| compound | symmetry | theory | ⟨d_NN⟩ (Se site, 6-fold coordination) [Å] |
|---|---|---|---|
| Ga₆PSbSe₄ | C2/m | PBE | 2.784 |
| Ge₂Se₃Sn | Cm | PBEsol | 2.868 |
| Li6Hf2Se7 | C2/c | PBE | 2.700 |
| Se | C2/m | PBEsol | 2.809 |
| Ge₃Se₄Sn | Cm | PBEsol | 2.848 |